At the RPBE//r²SCAN+rVV10 level, the reaction Ge* + TiCl4(g) → [1 Ti in Ge's place]* + GeCl4(g) at a top Ge atom (originally bonded to 5 O) on clean (110) facet of rutile-structured GeO2 (1.43 nm² cell) (remark: not checked against measurements; sensitive to the slab's thickness) shows a ΔE_conv of -0.50 eV.
At the RPBE//r²SCAN+rVV10 level, the reaction Y* + SiBr4(g) → [1 Si in Y's place, with 1 Br adsorbed]* + YBr3(g) at a top Y atom (originally bonded to 5 O) on bare bixbyite-type Y2O3(111) (1.94 nm² cell) (remark: not checked against measurements) shows a ΔE_conv of -1.97 eV.